r2SCAN+D3(BJ) run on rhombohedral IIn2P (R3m), P = 2 GPa finished: theoretical smallest direct gap = 1.433 eV